Calculated properties

bare Ru(0001) slab, reaction [C8H17S]* + Hf(NMe2)4 → NMe2* + [C8H17S]Hf(NMe2)3 (Hf(NMe2)4 = tetrakis(dimethylamido)hafnium) at a full inhibitor layer of 1-octanethiol (bound by OctSH → C8H17S* + ½ H2; 5.7 per nm²), less one molecule per cell,, surface cell area 1.57 nm², p = 10 Pa by transition-state theory on rev-vdW-DF2//r2SCAN+rVV10 (remark: not checked against measurements; from a constrained structure, not a true saddle; the reference layer relaxed to a lower form; with estimated vibrations) => log10 of the rate constant of the reaction from the adsorbed state in s⁻¹ (250 °C) -38.2
amorphous Al<sub>2</sub>O<sub>3</sub> with 7.2 OH per 100 Å² of surface, reaction O-[C5H10F3Si]* + MoO2Cl2 → O-MoOCl2(O[C5H10F3Si])* at a full inhibitor layer of (dimethylamino)dimethyl(3,3,3-trifluoropropyl)silane (bound by SiMe2(C2H4CF3)(NMe2) + H* → SiC5H10F3* + C2H7N; 1.8 per nm²), surface cell area 1.11 nm², p = 10 Pa by transition-state theory on HSE06-D3(BJ)//r2SCAN+rVV10 (remark: not checked against measurements; one patch of a glass that a learned potential made; the slab has a lower form; with estimated vibrations) => log10 of the rate constant of the reaction from the adsorbed state in s⁻¹ (400 °C) 2.0